Simulation summary

* Mg5Zn3O8 (Pm): rigid-ion Morse (force field) energy of mixing from ZnO and MgO in the R3m structure -0.359 meV/atom